compound & symmetry & case & method & volume [Å³ per atom] \\
\hline
V$_4$Mn$_5$ & I4/mmm & - & PET-OMat-S (machine-learned potential) & 11.8 \\
BaZnGa$_2$Ge & F222 & F222 atomic arrangement & PET-OMat-S (machine-learned potential) & 23.1 \\
ZrTaV6 & Amm2 & - & GGA-PBEsol & 14.7 \\
ordered Ge$_{0.875}$Si$_{0.125}$ & Cm & uniaxial [100] strain of +1.5% & Tersoff (force field) & 22.5 \\